Task: estimate the PBEsol result for Cr1 Pt1 (space group #123) (-1% axial strain in the [001] direction).
Answer: net moment 0.00 μB/atom

Q: What does PBEsol give for Rh5Fe (space group P4/mmm) (at 15 GPa) (remark: not the ground state)?
A: The density of states within about 0.2 eV of the Fermi level is 1.207 states/eV per atom, the spin polarisation near the Fermi level is 4.96 %, the largest spin moment on one atom is 2.061 μB, the magnetocrystalline anisotropy (positive for an easy axis) is -0.044 meV/atom, the magnetocrystalline anisotropy per volume (positive for an easy axis) is -0.561 MJ/m³ and the orbital moment of the most magnetic element is 0.053 μB.

Task: estimate the PET-OMat-S (machine-learned potential) result for Pb4CdS2Se3 (space group R-3m) (remark: without LO-TO splitting).
Answer: top optical phonon 220 cm-1

Q: What does PBEsol give for Al1 H1 S1 (space group #187)?
A: The theoretical band gap is 0.00 eV.

Q: What does HSE06 give for K2 O7 Pb1 Si2 Sr1 (space group #143)?
A: The theoretical band gap is 4.62 eV.

Q: What does HISS give for Co1 F6 Sn1 (space group #87) (AFM, alternating (101) planes) (remark: doubtful: the cells may differ in a second way, such as a distortion that only some of them made, so their differences needn't come from the stated change)?
A: The theoretical band gap is 5.16 eV.

Q: What does PBEsol give for Co1 In1 Pt6 (space group #123) (remark: not the ground state)?
A: The energy of formation is -0.19 eV/atom.

Task: estimate the r2SCAN result for Cs2 Hf1 Li2 S4 (space group #21).
Answer: mean electron mass 0.94 m_e